Calculated properties

LiVP₃O₁₀H in C2; HSEsol; magnetic moment per atom: 0.12 μ_B/atom
TiSiO₄ in F-43m, on the lattice of ZrSiO4; DFT-PBE; Poisson's ratio from the Hill-averaged bulk and shear moduli: 0.279; polycrystalline longitudinal sound velocity: 8.044 km s⁻¹; transverse elastic wave velocity in the polycrystal: 4.453 km s⁻¹; Debye temperature from elastic constants: 514.4 K
ordered W₀.₂₅Mo₀.₇₅S₂ in Imm2; r2SCAN+D3(BJ); directional harmonic mean hole mass ⟨1/mh*⟩⁻¹: 0.708 m_0
TiNb₂MoN₄ in P3m1; DFT-r2SCAN; enthalpy of formation: -1.19 eV per atom